DFT results

| compound | symmetry | system | functional | result |
|---|---|---|---|---|
| In4MnPd5 | P4/mmm | on the lattice of Mg4MnPd5 | SevenNet-l3i5 (machine-learned potential) | compression modulus 170 GPa |
| Sc5MnPd4 | P4/mmm | - | SevenNet-l3i5 (machine-learned potential) | VRH shear modulus G 23.32 GPa; aggregate Young's modulus Y (VRH) 65.24 GPa; C11 130.2 GPa; C12 89.20 GPa; C13 96.15 GPa; C33 146.0 GPa |
| K2CdSiTe4 | I-42m | - | WC | calculated E_gap 1.12 eV |
| In5GaSb5As | P3m1 | - | PBEsol+D3 | enthalpy of formation -0.09 eV atom⁻¹ |